tetragonal calcium chromium oxide CaCrO4 [I41/amd] | DFT (r2SCAN) | specific isochoric heat capacity c_v at T = 298 K 0.698 J/(g K)
orthorhombic rhodium zinc boride Rh7Zn5B3 [Pmma] | DFT (PBEsol) | T_c (μ* = 0.10) 0.00 K | T_c (μ* = 0.16) 0.00 K